Computed values

[PBE+U] Rb₃Co₂Nb₃O₁₂ (space group No. 189): formation energy per atom = -2.38 eV/atom
[DFT-PBE] Li₂VInO₄ (space group No. 10): formation energy per atom = -1.92 eV/atom